Task: estimate the PBEsol result for the Al-on-Ir point defect in the 52.2° asymmetric (3 -4 0)//(2 -11 10) Σ75 grain boundary of IrAl (CsCl structure) (most favorable arrangement found at an antisite density of 2.98 nm⁻²) (remark: not checked against measurements; a lower structure may exist).
Answer: average segregation energy per antisite atom relative to a substitutional site in bulk IrAl (negative if bound) -2.31 eV

Task: estimate the PBEsol result for S substituting for Al at the metastable form of the coincidence interface of IrAl(110) with O-terminated α-quartz SiO2(0001) (one solute per 1.27 nm² of interface, lattice-matched at 10:6 surface cells with a 0° twist, mismatch strain of 1.4% and -0.6% taken up by SiO2) (remark: not checked against measurements; an idealized interface, with no sites tried inside the SiO2; the partner has distorted; the clean interface may be only metastable; the solute relaxes over 1 Å off that site).
Answer: lowest segregation energy, referenced to a substitutional site in bulk IrAl (negative values favour segregation) -2.74 eV

Task: estimate the PBEsol result for Cl substituting for Ir at the coincidence interface of IrAl(110) with Ta-terminated WC-type TaN(0001) (one solute atom per 1.14 nm², matched at 9:16 surface cells, rotated by 5.9°, TaN strained by -0.4% and -4.2%) (remark: not checked against measurements; an idealized interface, with no sites tried inside the TaN).
Answer: lowest segregation energy, referenced to a substitutional site in bulk IrAl (negative values favour segregation) -1.82 eV